DFT results

At the PBEsol level, the point defect Ni_{Si} in tetragonal Cr4Al13Si4 (#119) (sublattice concentration 1/8) shows a ΔE_sub of 0.24 eV.
At the SCAN level, a two-dimensional structure of orthorhombic ordered GeSe0.5Te0.5 (#26) (3-layer-thick film) (remark: doubtful: the cells may differ in a second way, such as a distortion that only some of them made, so their differences needn't come from the stated change) shows an ionization energy of 4.41 eV.